DFT results

formula  symmetry  functional  absolute value of eQV_zz/h at the indium nucleus [MHz]  highest pure quadrupole resonance frequency of indium [MHz]  EFG tensor eigenvalue V_zz for As [×10²¹ V/m²]  asymmetry parameter of the electric field gradient at As  absolute value of eQV_zz/h at the arsenic nucleus [MHz]  highest pure quadrupole resonance frequency of arsenic [MHz]
Ba₂In₂As₂P  C2/m  r2SCAN+rVV10  95.4  15.6  -16.8  0.26  126  63.8